Simulation summary

compound & functional & remark & result \\
\hline
AlAs0.5Sb0.5/In0.4375Al0.5625As on InP(001) & HSE06+SOC & - & electron barrier from the first layer into the second -0.316 eV; hole barrier from the first layer into the second 0.277 eV; calculated first layer's gap 1.566 eV; calculated second layer's gap 1.528 eV \\
cubic FeRh(110) on cubic IrP3(110) & r²SCAN+rVV10 & - & shortest distance across 2.27 Å; interface dipole 0.58 eV \\
monoclinic Hf2Te(100) on orthorhombic YCrO3(100) & r²SCAN+rVV10 & this method failed a lab check: work of separation & work of separation 1.50 J/m² \\
orthorhombic LaLuO3(001)/orthorhombic InOF(101) & r²SCAN+rVV10 with HSE06 band edges & - & valence offset (film less substrate) 1.06 eV; conduction offset (film less substrate) 4.47 eV \\
MoSi2/Si(111) contact, with In segregation & r²SCAN with HSE06 band edges & this method failed its lab check & electron barrier 0.60 eV; hole barrier 0.52 eV \\
largely disordered AlBe/HfO2 interface & r²SCAN with HSE06 band edges & a learned potential made the glass; doubtful & hole barrier 4.365 eV \\
orthorhombic ScGe2(010) on cubic La2Zr2O7(110) & r²SCAN+rVV10 & this method failed a lab check: work of separation & work of separation 1.58 J/m² \\
In0.5Al0.3125Ga0.1875As/In0.75Al0.25P on InP(001) & HSE06+SOC & - & electron barrier from the first layer into the second 0.314 eV; hole barrier from the first layer into the second 0.331 eV; calculated first layer's gap 1.114 eV; calculated second layer's gap 1.759 eV \\
rhombohedral MgB9N(0001)/cubic MgAl2O4(111) & r²SCAN+rVV10 with HSE06 band edges & - & valence offset (film less substrate) 3.44 eV; conduction offset (film less substrate) -1.48 eV \\
Ho0.8Zr0.2O1.37N0.15 on top of GaN & r²SCAN with hybrid band edges & a learned potential made the glass; this method failed a lab check: barrier for electrons; 4f levels left out & electron barrier 1.427 eV \\
P4/nmm ZrS(001) on F-43m GaSb(110) & r²SCAN+rVV10 & this method failed a lab check: work of separation & work of separation 0.64 J/m² \\
W(110) [Im-3m] on tetragonal GeO2(100) & r²SCAN+rVV10 & - & shortest distance across 1.95 Å; interface dipole -0.98 eV \\